At the r2SCAN + a wind-force scattering model level, the jump of one solute In atom into a neighboring Ru vacancy in Ru (P63/mmc) (2.64 Å jump with fractional vector 0.33, 0.67, 0.5) (remark: this method missed its lab check; its sign is often wrong in transition metals) shows an electron-wind coefficient K, the wind's effective charge times the resistivity (negative if pushed along the electron flow) (current along the jump) of 70 μΩ cm, an electron-wind coefficient K, the wind's effective charge times the resistivity (negative if pushed along the electron flow) (current along c) of 80 μΩ cm and an electron-wind coefficient K, the wind's effective charge times the resistivity (negative if pushed along the electron flow) (current across c) of 52 μΩ cm.